aqueous conversion of [FeCl(OH)(H2O)4] (octahedral, quintet) to [FeCl(OH)(H2O)3] (trigonal bipyramidal, quintet), balanced by liquid water by PBE0-D3(BJ)/SMD//B3LYP-D4 with no outer waters (remark: not checked against measurements) -> standard Gibbs energy change at 25 °C -14.7 kJ/mol
aqueous conversion of [Ni(C2H7NO)(H2O)4]²⁺ (octahedral, triplet, ligand bound by 1 alcohol OH and 1 amine N, protonated at coordinated alcohol O) to [Ni(C2H7NO)(H2O)5]²⁺ (octahedral, triplet, ligand bound by 1 amine N, protonated at alcohol O), balanced by liquid water; ligand, in any protonation state: ethanolamine by r²SCAN-D4/SMD//B3LYP-D4 with no outer waters (remark: not checked against measurements) -> standard Gibbs energy change at 25 °C 16.0 kJ/mol